Calculated properties

AM05 run on Au-Cu compound Au2Cu13 (P-1), (010) surface, slab thickness = 10.8 Å (remark: doubtful: it includes the strain energy of another functional's geometry) finished: γ_surf = 1.99 J m⁻²
PBEsol run on TmSeO3Cl (Pnma), (010) surface, slab thickness = 10.3 Å finished: γ_surf = 0.38 J m⁻²
LDA run on bcc Fe, (110) surface, slab thickness = 5.9 Å finished: γ_surf = 3.27 J m⁻² [measured: Fe (δ, Im-3m): mean surface energy = 2.08 J/m² (at the melting point)]
PBEsol run on InAl2BAs4 (R3m), (11-20) surface, 5.9 Å film finished: γ_surf = 0.49 J m⁻²
PET-OMat-S (machine-learned potential) run on Hf2MnIn (P4/mmm), (110) surface, 8.9 Å film finished: γ_surf = 1.52 J m⁻²
PBEsol run on SrAu3Sn2 (C2/m), (100) surface, 8.3 Å film finished: γ_surf = 0.62 J m⁻²
PBEsol run on Hf2MnB2 (P4/mbm), (101) surface, 4.4 Å film finished: γ_surf = 3.18 J m⁻²
LDA run on nickel silicide (Ni3Si4) (R-3m), (11-20) surface, slab thickness = 9.0 Å (remark: doubtful: it includes the strain energy of another functional's geometry) finished: γ_surf = 1.95 J m⁻²